DFT results

Q: What does r2SCAN+rVV10 give for wurtzite GaN with Mg on 25% of the cation sites and Hf on 25% of the cation sites (stress-free, one quasi-random Ga24Mg12Hf12N48 cell)?
A: The volume per cation site is 25.02 Å³, the c/a ratio is 1.554 and the mean internal parameter u is 0.3891.

Task: estimate the r2SCAN+rVV10 result for cation-anion co-doped bulk Al0.75Sc0.25N in the graphite-like hexagonal phase (sheets held planar, Mg replacing 2.08% of cations and O replacing 2.08% of anions) (stress-free, one quasi-random Al35Sc12MgN47O cell).
Answer: volume per cation site 21.25 Å³ and c/a ratio 1.252

Q: What does r2SCAN+rVV10 give for magnesium and molybdenum co-doped AlN, hexagonal BN-like polymorph with planarity enforced, 25% and 8.33% of cation sites respectively (stress-free, one quasi-random Al32Mg12Mo4N48 cell)?
A: The volume per cation site is 20.92 Å³, the c/a ratio is 1.249 and the net spin moment of the cell (from a start with parallel spins) is -1 μB.

Q: What does r2SCAN+rVV10 give for polar orthorhombic ZrO2 (space group 29) with a cation-site Ce fraction of 12.5% ((001) film at -2% biaxial strain, one quasi-random Zr28Ce4O64 cell)?
A: The volume per cation site is 33.97 Å³, the mean polar displacement of the anions from their fluorite sites is 0.276 Å and the mean in-plane stress (positive if tensile) is -9.1 GPa.